Pt_Sn in Zn2SnO4 (space group No. 91) was studied in r2SCAN, where its r_min(Pt–O), charge state q = +1 equals 1.98 Å, its displacement of Pt from the lattice site in charge state +1 equals 0.06 Å, its r_min(Pt–O), charge state q = 0 equals 2.02 Å and its displacement of Pt from the lattice site in charge state 0 equals 0.06 Å. Pt_Li in ferroelectric LiNbO3 (space group No. 161) was studied in r2SCAN, where its r_min(Pt–O), charge state q = +5 equals 1.92 Å, its displacement of Pt from the lattice site in charge state +5 equals 0.20 Å, its r_min(Pt–O), charge state q = +4 equals 1.97 Å, its displacement of Pt from the lattice site in charge state +4 equals 0.19 Å, its r_min(Pt–O), charge state q = +3 equals 2.01 Å and its displacement of Pt from the lattice site in charge state +3 equals 0.21 Å. Within HSE06, Pt on Si's site in ZrSiO4 (space group I41/amd) is found to have a r_min(Pt–O), charge state q = +2 of 1.77 Å, a displacement of Pt from the lattice site in charge state +2 of 0.31 Å, a r_min(Pt–O), charge state q = +1 of 1.82 Å, a displacement of Pt from the lattice site in charge state +1 of 0.02 Å, a r_min(Pt–O), charge state q = 0 of 1.85 Å and a displacement of Pt from the lattice site in charge state 0 of 0.06 Å.